First-principles data

- the reaction Ru(acac)3(g) + 3/2 SiH4(g) → Ru(s) + 3/2 SiH3OC(CH3)(CHC(CH3)(O))(g) + 3 C2H4(g) + 3/2 CO2(g), acac: acetylacetonate: ωB97M-V with measured sublimation enthalpies (remark: this method missed its lab check) change in enthalpy on reaction, ΔH, at 298 K -0.03 eV